| Formula | System | Theory | Remark | Result |
|---|---|---|---|---|
| amorphous InGaZnO4 | In atom (neighbours O at 2.09, 2.10, 2.18, 2.18 and 2.21 Å; nearest metal Zn at 3.26 Å; 4.86 Å from the defect) at an O vacancy (charge +1; the missing O was bonded to 2 In and 1 Ga; nearest metals In at 2.1 Å, In at 2.2 Å, Ga at 3.0 Å, In at 3.2 Å and Ga at 3.5 Å) | LAK on r2SCAN geometries | not checked against measurements; a learned potential made the glass; it may ionize in a larger cell; the isotropic part lacks core polarization; this form is never the stable one in HSE06 | a_iso(¹¹⁵In) 214 MHz; principal hyperfine parameter A_ii of ¹¹⁵In (smallest in magnitude) 209 MHz; principal hyperfine parameter A_ii of ¹¹⁵In (second largest in magnitude) 209 MHz; principal value of A(¹¹⁵In) with the largest magnitude 226 MHz |
| amorphous 1:2:1 indium-gallium-zinc oxide | In atom (neighbours O at 2.08, 2.15, 2.17, 2.19, 2.21 and 2.28 Å; nearest metal Ga at 3.00 Å; 4.9 Å from the defect) at an O vacancy (charge +1; the missing O was bonded to 1 In, 1 Ga and 1 Zn; nearest metals Ga at 1.9 Å, In at 2.1 Å, Zn at 2.1 Å, Zn at 3.4 Å and Ga at 3.5 Å) | HSE06 on r2SCAN geometries | not checked against measurements; a learned potential made the glass; this method's Ga and In couplings were 30 to 70% too small in two measured radicals; the isotropic part lacks core polarization; this form is never the stable one in HSE06 | a_iso(¹¹⁵In) 102 MHz; principal hyperfine parameter A_ii of ¹¹⁵In (smallest in magnitude) 96.0 MHz; principal hyperfine parameter A_ii of ¹¹⁵In (second largest in magnitude) 97.0 MHz; principal value of A(¹¹⁵In) with the largest magnitude 112 MHz |
| amorphous 1:1:2 indium-gallium-zinc oxide | metal with the most spin at an O vacancy (charge +1) | r²SCAN | not checked against measurements; a learned potential made the glass; this method's Ga and In couplings were 30 to 70% too small in two measured radicals; the isotropic part lacks core polarization; such forms are almost never the stable ones; some sites may ionize in a larger cell | isotropic ¹¹⁵In hyperfine coupling (mean over 15 sites where that is In) 3074 MHz; ¹¹⁵In contact hyperfine constant (min over sites where that atom is In, N = 15) 1260 MHz; Fermi-contact term of the ¹¹⁵In hyperfine interaction (highest value among 15 sites where that atom is In) 5084 MHz; scatter (1σ) of the isotropic ¹¹⁵In hyperfine coupling (over 15 sites where that is In) 1194 MHz; isotropic ¹¹⁵In hyperfine coupling (mean over the 9 sites where it's bonded to 4 O) 3195 MHz; isotropic ¹¹⁵In hyperfine coupling (mean over the 3 sites where it's bonded to 5 O) 1748 MHz |
| amorphous 2:1:1 indium-gallium-zinc oxide | In atom (neighbours O at 2.14, 2.18, 2.19, 2.20, 2.27 and 2.29 Å; nearest metal Ga at 3.02 Å; 3.91 Å from the defect) at an O vacancy (charge +1; the missing O was bonded to 2 In and 1 Ga; nearest metals In at 1.9 Å, Ga at 2.2 Å, In at 2.2 Å, Zn at 3.8 Å and In at 3.9 Å) | LAK on r2SCAN geometries | not checked against measurements; a learned potential made the glass; the isotropic part lacks core polarization; this form is never the stable one in HSE06 | a_iso(¹¹⁵In) -23.4 MHz; principal hyperfine parameter A_ii of ¹¹⁵In (smallest in magnitude) -23.2 MHz; principal hyperfine parameter A_ii of ¹¹⁵In (second largest in magnitude) -23.4 MHz; principal value of A(¹¹⁵In) with the largest magnitude -23.7 MHz |
| In2O3 (amorphous) | In atom (neighbours O at 2.04, 2.10, 2.10 and 2.32 Å; nearest metal In at 3.16 Å; 1.62 Å from the defect) at an O vacancy holding one H (charge 0; as H on metal; the missing O was bonded to 3 In; nearest metals In at 1.6 Å, In at 2.1 Å, In at 2.4 Å, In at 3.1 Å and In at 3.8 Å) | r²SCAN | not checked against measurements; a learned potential made the glass; this method's Ga and In couplings were 30 to 70% too small in two measured radicals; the isotropic part lacks core polarization; this form is never the stable one in HSE06 | a_iso(¹¹⁵In) 1273 MHz; principal hyperfine parameter A_ii of ¹¹⁵In (smallest in magnitude) 1222 MHz; principal hyperfine parameter A_ii of ¹¹⁵In (second largest in magnitude) 1228 MHz; principal value of A(¹¹⁵In) with the largest magnitude 1368 MHz |
| amorphous 10:1:1 indium-gallium-zinc oxide | In atom (neighbours O at 2.11, 2.12, 2.13 and 2.15 Å; nearest metal In at 3.32 Å; 2.16 Å from the defect) with the most spin in its sphere at an O vacancy (charge +1; the missing O was bonded to 4 In; nearest metals In at 2.2 Å, In at 2.3 Å, In at 2.4 Å and In at 2.7 Å) | r²SCAN | not checked against measurements; a learned potential made the glass; it may ionize in a larger cell; this method's Ga and In couplings were 30 to 70% too small in two measured radicals; the isotropic part lacks core polarization; this form is never the stable one in HSE06 | a_iso(¹¹⁵In) 1933 MHz; principal hyperfine parameter A_ii of ¹¹⁵In (smallest in magnitude) 1887 MHz; principal hyperfine parameter A_ii of ¹¹⁵In (second largest in magnitude) 1889 MHz; principal value of A(¹¹⁵In) with the largest magnitude 2024 MHz |
| amorphous 2:1:3 indium-gallium-zinc oxide | In atom (neighbours O at 2.04, 2.06, 2.07 and 2.08 Å; nearest metal In at 3.31 Å; 2.78 Å from the defect) at an O vacancy (charge +1; the missing O was bonded to 2 In, 1 Ga and 1 Zn; nearest metals In at 1.9 Å, Zn at 2.2 Å, Ga at 2.3 Å, In at 2.8 Å and Zn at 3.7 Å) | r²SCAN | not checked against measurements; a learned potential made the glass; this method's Ga and In couplings were 30 to 70% too small in two measured radicals; the isotropic part lacks core polarization; this form is never the stable one in HSE06 | a_iso(¹¹⁵In) 73.6 MHz; principal hyperfine parameter A_ii of ¹¹⁵In (smallest in magnitude) 69.9 MHz; principal hyperfine parameter A_ii of ¹¹⁵In (second largest in magnitude) 70.6 MHz; principal value of A(¹¹⁵In) with the largest magnitude 80.4 MHz |
| amorphous 4:2:3 indium-gallium-zinc oxide | In atom (neighbours O at 2.14, 2.15, 2.18 and 2.21 Å; nearest metal In at 3.09 Å; 1.96 Å from the defect) with the most spin in its sphere at an O vacancy (charge +1; the missing O was bonded to 2 In and 1 Zn; nearest metals In at 2.0 Å, Zn at 2.1 Å, In at 2.2 Å, Ga at 3.5 Å and In at 3.5 Å) | LAK on r2SCAN geometries | not checked against measurements; a learned potential made the glass; it may ionize in a larger cell; the isotropic part lacks core polarization; this form is never the stable one in HSE06 | a_iso(¹¹⁵In) 3249 MHz; principal hyperfine parameter A_ii of ¹¹⁵In (smallest in magnitude) 3187 MHz; principal hyperfine parameter A_ii of ¹¹⁵In (second largest in magnitude) 3194 MHz; principal value of A(¹¹⁵In) with the largest magnitude 3366 MHz |
| amorphous 1:4:1 indium-gallium-zinc oxide | In atom (neighbours O at 2.06, 2.11, 2.14, 2.20 and 2.24 Å; nearest metal Zn at 2.94 Å; 4.86 Å from the defect) at an O vacancy (charge +1; the missing O was bonded to 1 In and 2 Ga; nearest metals Ga at 1.5 Å, Ga at 1.8 Å, In at 2.2 Å, Ga at 3.4 Å and In at 3.4 Å) | r²SCAN | not checked against measurements; a learned potential made the glass; this method's Ga and In couplings were 30 to 70% too small in two measured radicals; the isotropic part lacks core polarization; this form is never the stable one in HSE06 | a_iso(¹¹⁵In) 48.3 MHz; principal hyperfine parameter A_ii of ¹¹⁵In (smallest in magnitude) 45.9 MHz; principal hyperfine parameter A_ii of ¹¹⁵In (second largest in magnitude) 46.6 MHz; principal value of A(¹¹⁵In) with the largest magnitude 52.4 MHz |
| amorphous In-Ga mixed oxide with a molar In-to-Ga ratio of 1:5 | In atom (neighbours O at 2.06, 2.08, 2.11 and 2.39 Å; nearest metal Ga at 2.97 Å; 5.2 Å from the defect) at an O vacancy holding one H (charge 0; as H on metal; the missing O was bonded to 3 Ga; nearest metals Ga at 1.8 Å, Ga at 1.8 Å, Ga at 2.4 Å, Ga at 3.4 Å and Ga at 3.5 Å) | LAK on r2SCAN geometries | not checked against measurements; a learned potential made the glass; the isotropic part lacks core polarization; this form is never the stable one in HSE06 | a_iso(¹¹⁵In) 1647 MHz; principal hyperfine parameter A_ii of ¹¹⁵In (smallest in magnitude) 1577 MHz; principal hyperfine parameter A_ii of ¹¹⁵In (second largest in magnitude) 1587 MHz; principal value of A(¹¹⁵In) with the largest magnitude 1777 MHz |
| amorphous In-Ga-Zn oxide (In:Ga:Zn = 2:3:1) | In atom (neighbours O at 2.11, 2.12, 2.16, 2.16 and 2.21 Å; nearest metal Ga at 3.02 Å; 2.36 Å from the defect) at an O vacancy holding two H (charge +1; as H2; the missing O was bonded to 1 In, 2 Ga and 1 Zn; nearest metals Ga at 2.1 Å, Ga at 2.3 Å, In at 2.4 Å, Zn at 2.8 Å and Ga at 3.4 Å) | HSE06 on r2SCAN geometries | not checked against measurements; a learned potential made the glass; this method's Ga and In couplings were 30 to 70% too small in two measured radicals; the isotropic part lacks core polarization; this form is never the stable one in HSE06 | a_iso(¹¹⁵In) 517 MHz; principal hyperfine parameter A_ii of ¹¹⁵In (smallest in magnitude) 493 MHz; principal hyperfine parameter A_ii of ¹¹⁵In (second largest in magnitude) 494 MHz; principal value of A(¹¹⁵In) with the largest magnitude 565 MHz |
| amorphous 1:1:4 indium-gallium-zinc oxide | In atom (neighbours O at 2.08, 2.09, 2.13, 2.15 and 2.15 Å; nearest metal Zn at 2.88 Å; 4.83 Å from the defect) at an O vacancy (charge +1; the missing O was bonded to 1 In and 2 Zn; nearest metals Zn at 1.6 Å, Zn at 1.7 Å, Zn at 2.7 Å, In at 3.0 Å and In at 3.1 Å) | r²SCAN | not checked against measurements; a learned potential made the glass; it may ionize in a larger cell; this method's Ga and In couplings were 30 to 70% too small in two measured radicals; the isotropic part lacks core polarization; this form is never the stable one in HSE06 | a_iso(¹¹⁵In) 60.5 MHz; principal hyperfine parameter A_ii of ¹¹⁵In (smallest in magnitude) 59.6 MHz; principal hyperfine parameter A_ii of ¹¹⁵In (second largest in magnitude) 59.9 MHz; principal value of A(¹¹⁵In) with the largest magnitude 62.1 MHz |
| amorphous In-Ga mixed oxide with a molar In-to-Ga ratio of 1:2 | In atom (neighbours O at 1.99, 2.04 and 2.10 Å; nearest metal Ga at 2.82 Å; 2.17 Å from the defect) with the most spin in its sphere at an O vacancy (charge +1; the missing O was bonded to 1 In and 2 Ga; nearest metals Ga at 1.5 Å, Ga at 2.1 Å, In at 2.2 Å, Ga at 3.4 Å and Ga at 3.4 Å) | r²SCAN | not checked against measurements; a learned potential made the glass; this method's Ga and In couplings were 30 to 70% too small in two measured radicals; the isotropic part lacks core polarization; this form is never the stable one in HSE06 | a_iso(¹¹⁵In) 1585 MHz; principal hyperfine parameter A_ii of ¹¹⁵In (smallest in magnitude) 1489 MHz; principal hyperfine parameter A_ii of ¹¹⁵In (second largest in magnitude) 1492 MHz; principal value of A(¹¹⁵In) with the largest magnitude 1774 MHz |
| amorphous In-Zn mixed oxide with a molar In-to-Zn ratio of 1:2 | In atom (neighbours O at 2.03, 2.13, 2.16 and 2.54 Å; nearest metal Zn at 3.02 Å; 1.86 Å from the defect) with the most spin in its sphere at an O vacancy (charge +1; the missing O was bonded to 4 In; nearest metals In at 1.9 Å, In at 2.0 Å, In at 2.5 Å, Zn at 2.9 Å and In at 3.0 Å) | HSE06 on r2SCAN geometries | not checked against measurements; a learned potential made the glass; it may ionize in a larger cell; this method's Ga and In couplings were 30 to 70% too small in two measured radicals; the isotropic part lacks core polarization; this form is never the stable one in HSE06 | a_iso(¹¹⁵In) 2820 MHz; principal hyperfine parameter A_ii of ¹¹⁵In (smallest in magnitude) 2752 MHz; principal hyperfine parameter A_ii of ¹¹⁵In (second largest in magnitude) 2754 MHz; principal value of A(¹¹⁵In) with the largest magnitude 2955 MHz |
| amorphous In-Ga-Zn oxide (In:Ga:Zn = 3:1:1) | In atom (neighbours O at 2.10, 2.11, 2.19, 2.21, 2.22 and 2.33 Å; nearest metal In at 3.00 Å; 3.0 Å from the defect) at interstitial H (charge 0; as H on metal; nearest metals Zn at 1.7 Å, Zn at 2.0 Å, In at 2.9 Å, In at 3.0 Å and In at 3.2 Å) | LAK on r2SCAN geometries | a learned potential made the glass; the structure isn't a minimum in HSE06; the isotropic part lacks core polarization; this form is never the stable one in HSE06 | a_iso(¹¹⁵In) -65.4 MHz; principal hyperfine parameter A_ii of ¹¹⁵In (smallest in magnitude) -64.4 MHz; principal hyperfine parameter A_ii of ¹¹⁵In (second largest in magnitude) -64.7 MHz; principal value of A(¹¹⁵In) with the largest magnitude -67.2 MHz |
| amorphous 1:3:2 indium-gallium-zinc oxide | In atom (neighbours O at 2.09, 2.10, 2.12, 2.20 and 2.33 Å; nearest metal Zn at 2.90 Å; 4.74 Å from the defect) at an O vacancy (charge +1; the missing O was bonded to 2 Ga and 1 Zn; nearest metals Ga at 1.6 Å, Zn at 1.9 Å, Ga at 2.5 Å, Ga at 3.0 Å and In at 3.5 Å) | HSE06 on r2SCAN geometries | not checked against measurements; a learned potential made the glass; it may ionize in a larger cell; this method's Ga and In couplings were 30 to 70% too small in two measured radicals; the isotropic part lacks core polarization; this form is never the stable one in HSE06 | a_iso(¹¹⁵In) 338 MHz; principal hyperfine parameter A_ii of ¹¹⁵In (smallest in magnitude) 332 MHz; principal hyperfine parameter A_ii of ¹¹⁵In (second largest in magnitude) 333 MHz; principal value of A(¹¹⁵In) with the largest magnitude 348 MHz |
| amorphous 2:1:2 indium-gallium-zinc oxide | In atom (neighbours O at 2.06, 2.09, 2.12, 2.17 and 2.29 Å; nearest metal In at 3.00 Å; 2.29 Å from the defect) at an O vacancy (charge +1; the missing O was bonded to 2 In and 2 Zn; nearest metals In at 2.3 Å, In at 2.3 Å, Zn at 2.7 Å, Zn at 3.1 Å and In at 3.7 Å) | LAK on r2SCAN geometries | not checked against measurements; a learned potential made the glass; it may ionize in a larger cell; the isotropic part lacks core polarization; this form is never the stable one in HSE06 | a_iso(¹¹⁵In) 204 MHz; principal hyperfine parameter A_ii of ¹¹⁵In (smallest in magnitude) 199 MHz; principal hyperfine parameter A_ii of ¹¹⁵In (second largest in magnitude) 200 MHz; principal value of A(¹¹⁵In) with the largest magnitude 214 MHz |
| amorphous In-Ga mixed oxide with a molar In-to-Ga ratio of 3:1 | In atom (neighbours O at 2.11, 2.12, 2.14, 2.19 and 2.20 Å; nearest metal Ga at 2.91 Å; 2.12 Å from the defect) at an O vacancy (charge +1; the missing O was bonded to 1 In and 2 Ga; nearest metals Ga at 1.7 Å, In at 2.1 Å, Ga at 2.1 Å, Ga at 3.2 Å and In at 3.2 Å) | HSE06 on r2SCAN geometries | not checked against measurements; a learned potential made the glass; this method's Ga and In couplings were 30 to 70% too small in two measured radicals; the isotropic part lacks core polarization; this form is never the stable one in HSE06 | a_iso(¹¹⁵In) 535 MHz; principal hyperfine parameter A_ii of ¹¹⁵In (smallest in magnitude) 487 MHz; principal hyperfine parameter A_ii of ¹¹⁵In (second largest in magnitude) 490 MHz; principal value of A(¹¹⁵In) with the largest magnitude 628 MHz |
| amorphous In-Zn mixed oxide with a molar In-to-Zn ratio of 1:1 | In atom (neighbours O at 2.14, 2.22, 2.23, 2.24, 2.26 and 2.29 Å; nearest metal Zn at 2.91 Å; 4.82 Å from the defect) at an O vacancy (charge +1; the missing O was bonded to 1 In and 2 Zn; nearest metals Zn at 1.7 Å, Zn at 1.9 Å, In at 2.4 Å, In at 3.4 Å and Zn at 3.6 Å) | HSE06 on r2SCAN geometries | not checked against measurements; a learned potential made the glass; it may ionize in a larger cell; this method's Ga and In couplings were 30 to 70% too small in two measured radicals; the isotropic part lacks core polarization; this form is never the stable one in HSE06 | a_iso(¹¹⁵In) 101 MHz; principal hyperfine parameter A_ii of ¹¹⁵In (smallest in magnitude) 100 MHz; principal hyperfine parameter A_ii of ¹¹⁵In (second largest in magnitude) 100 MHz; principal value of A(¹¹⁵In) with the largest magnitude 103 MHz |
| amorphous In-Zn mixed oxide with a molar In-to-Zn ratio of 5:1 | In atom (neighbours O at 2.02, 2.11, 2.20 and 2.22 Å; nearest metal Zn at 2.77 Å; 1.6 Å from the defect) with the most spin in its sphere at an O vacancy (charge +1; the missing O was bonded to 2 In and 1 Zn; nearest metals In at 1.6 Å, Zn at 2.1 Å, In at 2.5 Å, In at 2.6 Å and Zn at 2.7 Å) | LAK on r2SCAN geometries | not checked against measurements; a learned potential made the glass; it may ionize in a larger cell; the isotropic part lacks core polarization; this form is never the stable one in HSE06 | a_iso(¹¹⁵In) 1861 MHz; principal hyperfine parameter A_ii of ¹¹⁵In (smallest in magnitude) 1792 MHz; principal hyperfine parameter A_ii of ¹¹⁵In (second largest in magnitude) 1800 MHz; principal value of A(¹¹⁵In) with the largest magnitude 1989 MHz |
| amorphous In-Ga mixed oxide with a molar In-to-Ga ratio of 2:1 | In atom (neighbours O at 2.11, 2.13, 2.13 and 2.19 Å; nearest metal In at 3.25 Å; 2.06 Å from the defect) with the most spin in its sphere at an O vacancy (charge +1; the missing O was bonded to 4 In; nearest metals In at 2.1 Å, In at 2.1 Å, In at 2.4 Å, In at 2.4 Å and Ga at 3.8 Å) | LAK on r2SCAN geometries | not checked against measurements; a learned potential made the glass; it may ionize in a larger cell; the isotropic part lacks core polarization | a_iso(¹¹⁵In) 1714 MHz; principal hyperfine parameter A_ii of ¹¹⁵In (smallest in magnitude) 1660 MHz; principal hyperfine parameter A_ii of ¹¹⁵In (second largest in magnitude) 1662 MHz; principal value of A(¹¹⁵In) with the largest magnitude 1819 MHz |
| amorphous In-Zn mixed oxide with a molar In-to-Zn ratio of 1:3 | In atom (neighbours O at 2.12, 2.12, 2.16, 2.25, 2.36 and 2.41 Å; nearest metal In at 3.33 Å; 2.87 Å from the defect) at interstitial H (charge 0; as H on metal; nearest metals Zn at 1.7 Å, Zn at 1.8 Å, Zn at 2.8 Å, Zn at 2.9 Å and In at 2.9 Å) | HSE06 on r2SCAN geometries | a learned potential made the glass; the structure isn't a minimum in HSE06; this method's Ga and In couplings were 30 to 70% too small in two measured radicals; the isotropic part lacks core polarization; this form is never the stable one in HSE06 | a_iso(¹¹⁵In) -34.5 MHz; principal hyperfine parameter A_ii of ¹¹⁵In (smallest in magnitude) -33.5 MHz; principal hyperfine parameter A_ii of ¹¹⁵In (second largest in magnitude) -34.5 MHz; principal value of A(¹¹⁵In) with the largest magnitude -35.5 MHz |
| amorphous In-Zn oxide (In:Zn = 1:5) | In atom (neighbours O at 2.12, 2.13, 2.13, 2.17 and 2.21 Å; nearest metal In at 3.07 Å; 3.92 Å from the defect) at an O vacancy (charge +1; the missing O was bonded to 1 In and 3 Zn; nearest metals Zn at 1.7 Å, Zn at 2.3 Å, Zn at 2.4 Å, In at 2.6 Å and Zn at 3.3 Å) | HSE06 on r2SCAN geometries | not checked against measurements; a learned potential made the glass; this method's Ga and In couplings were 30 to 70% too small in two measured radicals; the isotropic part lacks core polarization; this form is never the stable one in HSE06 | a_iso(¹¹⁵In) 37.2 MHz; principal hyperfine parameter A_ii of ¹¹⁵In (smallest in magnitude) 34.4 MHz; principal hyperfine parameter A_ii of ¹¹⁵In (second largest in magnitude) 35.0 MHz; principal value of A(¹¹⁵In) with the largest magnitude 42.2 MHz |